r²SCAN+rVV10 run on alpha-NH₄B₅O₆(OH)₄·2H₂O finished: shortest H–O bond length = 0.98 angstrom, shortest N–H bond length = 1.02 angstrom, shortest B–O bond length = 1.36 angstrom